Task: estimate the PBE result for the (101) surface of tetragonal InTe (I4/mcm) (5.5 Å film).
Answer: IP 4.63 eV